DFT results

With LDA, we obtain for a nanosheet of SbP [#160] (1-layer slab) (remark: doubtful) an ionization potential of 5.53 eV.
With r2SCAN+D3(BJ)-ATM, we obtain for the (100) face of ordered CdS<sub>0.6</sub>Te<sub>0.4</sub> [#44] (8.6 Å thick film) an ionization potential of 5.95 eV.
With r2SCAN, we obtain for the (110) face of CaPtAs [#26] (11.7 Å thick film) an ionization potential of 3.80 eV.
Calculations on the (101) surface of Zn2SiO4 [I-42m] (4.0 Å film) with BEEF-vdW yield an ionization potential of 7.11 eV.
With mTASK, we obtain for the (100) face of Na<sub>2</sub>MgSnSe<sub>4</sub> [#82] (6.9 Å thick film) an ionization potential of 6.09 eV.
Calculations on the (11-20) face of In<sub>3</sub>Ga<sub>2</sub>P<sub>4</sub>Sb [#160] (8.2 Å thick film) with LDA yield an ionization potential of 5.25 eV.
With vdW-DF-C09, we obtain for a nanosheet of AgNCO [#11] (2 ML) an ionization potential of 7.31 eV.
Calculations on the (010) face of YO<sub>2</sub> [#12] (3.7 Å thick film) with LAK yield an ionization potential of 4.80 eV.
With v2-sregTM, we obtain for the (100) face of BaCrO<sub>4</sub> [#63] (7.7 Å thick film) an ionization potential of 7.18 eV.
With HSE06, we obtain for the (100) face of FrLiPo [#129] (12.9 Å thick film) an ionization potential of 4.10 eV.
With r2SCAN, we obtain for the (11-20) face of SrIn<sub>2</sub>P<sub>2</sub> [#166] (6.1 Å thick film) an ionization potential of 3.71 eV.
With r2SCAN+D3(BJ)-ATM, we obtain for a nanosheet of CaPS<sub>3</sub> an ionization potential of 7.13 eV.
With r2SCAN+rVV10, we obtain for the (100) face of NaMg<sub>2</sub>AlS<sub>4</sub> [#121] (9.0 Å thick film) an ionization potential of 6.28 eV.
With HSE12, we obtain for a sheet of AuCoF6 [P-1] (3 layers) an ionization potential of 10.90 eV.
Calculations on a nanosheet of NbPo<sub>2</sub>H [#160] (3 ML) with HSE06+D3 yield an ionization potential of 4.51 eV.
With HSE06, we obtain for the (100) surface of Ba2MgAs2 [Cmc21] (6.8 Å film) an ionization potential of 3.45 eV.